Simulation summary

compound & functional & remark & result \\
\hline
C2/m HgCdO$_{2}$(100) covered by I4/mmm In(110) & r2SCAN+rVV10 & this method failed a lab check: work of separation & ideal work of separation (W$_{sep}$) 0.917 J/m^2 \\
Fddd TiGe2(010) on Pm-3m SrMg(111) & r2SCAN+rVV10 & - & ideal work of separation (W$_{sep}$) 1.72 J/m^2; shortest distance across the interface 2.69 Å; contact potential difference Φ(TiGe$_{2}$) − Φ(SrMg) 1.44 eV \\
P-3m1 CaMg$_{2}$Bi$_{2}$(0001) covered by P4$_{2}$/mnm CoF$_{2}$(101), fit 2 & r2SCAN+rVV10 & - & ideal work of separation (W$_{sep}$) 0.865 J/m^2; shortest distance across the interface 1.93 Å; interface dipole 0.634 eV \\
Cmcm Sr3Sn2O7(100) on Pna21 BiInO3(110) & r2SCAN+rVV10 & - & ideal work of separation (W$_{sep}$) 1.02 J/m^2; shortest distance across the interface 2.17 Å; interface dipole -1.75 eV \\
P6$_{3}$/mmc Zr$_{2}$InN(0001) covered by P-6m2 LiPd(10-10) & r2SCAN+rVV10 & - & ideal work of separation (W$_{sep}$) 4.11 J/m^2; shortest distance across the interface 2.68 Å; contact potential difference Φ(LiPd) − Φ(Zr$_{2}$InN) -0.0694 eV \\
Fm-3m VN(100) on Pna21 BiInO3(110) & r2SCAN+rVV10 & this method failed a lab check: work of separation & ideal work of separation (W$_{sep}$) 0.780 J/m^2 \\
Im-3m W(110) covered by P6$_{3}$/mmc Hf$_{3}$Al$_{3}$C$_{5}$(0001), fit 2 & r2SCAN+rVV10 & - & ideal work of separation (W$_{sep}$) 3.49 J/m^2; shortest distance across the interface 2.59 Å; contact potential difference Φ(Hf$_{3}$Al$_{3}$C$_{5}$) − Φ(W) -2.11 eV \\
P6$_{3}$/mmc Mg(0001) covered by Fm-3m ZrN(100) & r2SCAN+rVV10 & - & ideal work of separation (W$_{sep}$) 1.29 J/m^2; shortest distance across the interface 2.36 Å; contact potential difference Φ(ZrN) − Φ(Mg) -1.78 eV \\
R-3c Al$_{2}$O$_{3}$(0001) covered by P6$_{3}$/mmc YSF(0001) & r2SCAN+rVV10 & - & ideal work of separation (W$_{sep}$) 1.67 J/m^2; shortest distance across the interface 1.73 Å; interface dipole 1.28 eV \\
I4/mmm In(001) on Fd-3m LuIr2(100) & r2SCAN+rVV10 & - & ideal work of separation (W$_{sep}$) 2.75 J/m^2; shortest distance across the interface 2.66 Å; contact potential difference Φ(In) − Φ(LuIr$_{2}$) -0.813 eV \\
R-3m Sb(0001) covered by C2/m NbSb$_{2}$(20-1) & r2SCAN+rVV10 & - & ideal work of separation (W$_{sep}$) 0.566 J/m^2; shortest distance across the interface 2.91 Å; contact potential difference Φ(NbSb$_{2}$) − Φ(Sb) 0.539 eV \\
I4mm BaSrTi$_{2}$O$_{6}$(110) [perovskite (100)] covered by Fm-3m LiF(100) & r2SCAN+rVV10 & - & ideal work of separation (W$_{sep}$) 1.34 J/m^2; shortest distance across the interface 2.10 Å; interface dipole -0.650 eV \\
VC(001)–Cu(001) interface & r2SCAN+rVV10 & - & separation work 2.45 J/m^2; interfacial work of adhesion (bounded above by 2γ of the metal) 2.45 J/m^2; wetting angle 77.8 deg; film–substrate separation 1.98 Å \\
I4/mmm Ca4Bi2O(001) on Fd-3m Si(100), fit 2 & r2SCAN+rVV10 & - & ideal work of separation (W$_{sep}$) 0.955 J/m^2; shortest distance across the interface 2.76 Å; interface dipole -1.49 eV \\
R3m GeTe(11-20) on Fm-3m RbCl(100) & r2SCAN+rVV10 & - & ideal work of separation (W$_{sep}$) 0.196 J/m^2; shortest distance across the interface 3.47 Å; interface dipole 0.184 eV \\
4H SiC(10-10) covered by Pm-3m CsPbF$_{3}$(100) & r2SCAN+rVV10 & - & ideal work of separation (W$_{sep}$) 1.73 J/m^2; shortest distance across the interface 1.63 Å; interface dipole -0.522 eV \\
Pt(001) on AlF3(01−12) (rhombohedral trifluoride structure) & r2SCAN+rVV10 & this method failed a lab check: a work of adhesion's change between two substrates & separation work 0.350 J/m^2; interfacial work of adhesion (bounded above by 2γ of the metal) 0.352 J/m^2; wetting angle 149 deg \\
Fm-3m LiBr(100) covered by P2$_{1}$/m Bi$_{2}$In$_{4}$S$_{9}$(001) & r2SCAN+rVV10 & - & ideal work of separation (W$_{sep}$) 0.412 J/m^2; shortest distance across the interface 2.45 Å; interface dipole -0.0171 eV \\
P2$_{1}$/c LaTaO$_{4}$(100) covered by Fm-3m Pt(110) & r2SCAN+rVV10 & this method failed a lab check: work of separation & ideal work of separation (W$_{sep}$) 1.75 J/m^2 \\
P6$_{3}$22 BaAl$_{2}$O$_{4}$(0001) covered by R-3m SnSb$_{2}$Te$_{4}$(0001) & r2SCAN+rVV10 & - & ideal work of separation (W$_{sep}$) 0.396 J/m^2; shortest distance across the interface 2.94 Å; interface dipole -0.588 eV \\
Pm-3m PrMg(100) covered by I4/mmm In(101) & r2SCAN+rVV10 & - & ideal work of separation (W$_{sep}$) 2.01 J/m^2; shortest distance across the interface 3.21 Å; contact potential difference Φ(In) − Φ(PrMg) 1.48 eV \\
Ia-3 AgSbF$_{6}$(100) covered by Fm-3m PbSe(100) & r2SCAN+rVV10 & - & ideal work of separation (W$_{sep}$) 0.660 J/m^2; shortest distance across the interface 2.47 Å; interface dipole -0.699 eV \\
Fm-3m Pd(110) on P6322 CaTa4O11(11-20) & r2SCAN+rVV10 & this method failed a lab check: work of separation & ideal work of separation (W$_{sep}$) 1.53 J/m^2 \\
C2/m NiPS$_{3}$(001) covered by P-3m1 Ba$_{5}$Nb$_{4}$O$_{15}$(0001) & r2SCAN+rVV10 & - & ideal work of separation (W$_{sep}$) 0.401 J/m^2; shortest distance across the interface 3.45 Å; interface dipole -0.268 eV \\